Simulation summary

- ordered Ga0.75Al0.25N (Cm, no. 8), +1.2% uniaxial strain parallel to [001]: PET-OMAD-S (machine-learned potential) energy relative to the unstrained cell 1.398 meV/atom, uniaxial stress, positive in tension 3.360 GPa
- NbAs (I41md, no. 109), +3.6% uniaxial strain parallel to [001]: TPSS energy relative to the unstrained cell 10.39 meV/atom, uniaxial stress, positive in tension 5.207 GPa
- KNbO3 (Pm-3m), -1.2% uniaxial strain along [111]: GGA-PBE energy relative to the unstrained cell 1.479 meV/atom, uniaxial stress, positive in tension -2.909 GPa
- NaPdPSe4 (I4/mcm, no. 140), -1.5% (100) biaxial strain: PET-OMAD-S (machine-learned potential) energy relative to the unstrained cell 2.409 meV/atom, mean in-plane stress, positive in tension -1.033 GPa
- Sb2SeTe2 (R3m, no. 160), +2% uniaxial strain parallel to [11-20]: vdW-DF-cx energy relative to the unstrained cell 1.924 meV/atom, uniaxial stress, positive in tension 1.040 GPa
- ordered Sc0.25In0.5Al0.25N (P4mm, no. 99), +2.4% uniaxial strain parallel to [110]: PET-OMAD-S (machine-learned potential) energy relative to the unstrained cell 4.563 meV/atom, uniaxial stress, positive in tension 5.133 GPa
- MoSSe, two-dimensional structure, in-plane strain: +1.5%, biaxial: r²SCAN energy relative to the unstrained cell 6.281 meV/atom, mean in-plane stress, positive in tension 2.263 N/m
- SnCuO2, two-dimensional structure, +4.5% in-plane uniaxial strain perpendicular to the shortest lattice vector, other dimensions fixed: GGA-PBE energy relative to the unstrained cell 11.77 meV/atom, uniaxial stress, positive in tension 2.368 N/m
- 8H-SiC, (0001)-plane biaxial strain: +3%, cell clamped out of plane: GGA-PBEsol energy relative to the unstrained cell 32.92 meV/atom, mean in-plane stress, positive in tension 15.92 GPa
- Sn3Ge5 (P3m1), -1% uniaxial strain along [1-100]: GGA-PBE energy relative to the unstrained cell 0.719 meV/atom, uniaxial stress, positive in tension -0.804 GPa
- ilmenite-type MnGeO3 (R-3, no. 148), uniaxial [0001] strain of -3.6%, laterally clamped: r²SCAN (remark: doubtful) energy relative to the unstrained cell 12.17 meV/atom
- Si5C3 (Cm), +2.25% shear strain between [001] and [010]: non-SCC DFTB (tight binding) energy relative to the unstrained cell 1.815 meV/atom, shear stress 1.405 GPa